First-principles data

Formula; Space group; Case; Functional; Remark; Result
Lu₃TlC; Pm3̄m; constrained to the La₃TlC lattice; LDA; without LO-TO splitting; highest zone-center phonon 240 cm⁻¹
CuAu-ordered In₀.₅Ga₀.₅P; P4̄m2; +1% [001] uniaxial strain; r²SCAN; -; "lattice constant a 3.988 Å; lattice constant c 5.770 Å; density 4.460 g/cm³; mean distance to the nearest neighbour 2.427 Å; shortest distance from Ga to its first shell of neighbours 2.392 Å; longest distance from Ga to its first shell of neighbours 2.392 Å"
Pd9Al2Cd; P-3m1; -; PBEsol; -; "density of states within about 0.4 eV of the Fermi level 0.805 states/eV per atom; shear modulus (Hill average) 50.39 GPa; Young's modulus (Hill average) 138.5 GPa; elastic constant C11 274.8 GPa; elastic constant C12 144.3 GPa; elastic constant C13 129.5 GPa"
ordered Hg₀.₅Zn₀.₅Se; P4̄m2; -; Stillinger-Weber (force field); -; lowest optical phonon at the zone centre (negative if imaginary) 81.30 cm⁻¹
Ca₂Al₂Se₅; P3̄m1; +1% isotropic strain within the (0001) plane; HSE06+D3; -; "lattice constant a 4.046 Å; lattice constant c 16.70 Å; density 3.709 g/cm³; mean distance to the nearest neighbour 2.533 Å; shortest distance from Ca to its first shell of neighbours 2.857 Å; longest distance from Ca to its first shell of neighbours 2.922 Å"
BaAuInGe2; I4mm; on the lattice of BaAuAlGe2; r²SCAN; -; "resistivity from phonons at 300 K (in the basal plane) 12.03 μΩ cm; resistivity from phonons at 300 K (along c) 24.00 μΩ cm; electron-phonon coupling constant λ 0.384; electrons' mean free path at 300 K 11.69 nm"
K2InGaH4; Amm2; -; LDA; -; formation energy -0.27 eV per atom
PbSi3Ge4; P3m1; -; PBEsol+SOC; doubtful: it includes the strain energy of another functional's geometry; formation energy 0.18 eV per atom
Pd₅Sn; C2/m; -; PET-OMat-S (machine-learned potential); without LO-TO splitting; highest zone-center phonon 201 cm⁻¹
Ag₂Al; Cmc2₁; -; MACE-MPA-0 (machine-learned potential); without LO-TO splitting; highest zone-center phonon 233 cm⁻¹
CaMgS₂; Cmcm; -; PBEsol; -; "density 2.449 g/cm³; mean distance to the nearest neighbour 2.520 Å; lattice constant a 4.034 Å; lattice constant b 15.79 Å; lattice constant c 5.471 Å; shortest distance from Mg to another atom 2.412 Å"
W3VCN; Imm2; +1.5% biaxial strain in the (010) plane; r²SCAN; -; lowest optical phonon at the zone centre (negative if imaginary) 93.93 cm⁻¹
CuMg₃Zn₂; Amm2; -; optB86b-vdW; -; density of states within about 0.4 eV of the Fermi level 0.322 states/eV per atom
BaSnF₆; R3̄m; -; HSE06+BSE; -; "binding energy of the lowest direct exciton 2.122 eV; energy of the lowest bright exciton 6.102 eV; refractive index at 589 nm with excitons 1.587"
Ru₂NiAl₃; P3̄m1; +3% isotropic strain within the (0001) plane; r²SCAN; -; volume 13.3 Å³ per atom
Ba2MgIn3; Cm; -; rev-vdW-DF2; doubtful: the cell isn't fully relaxed; volume 33.4 Å³ per atom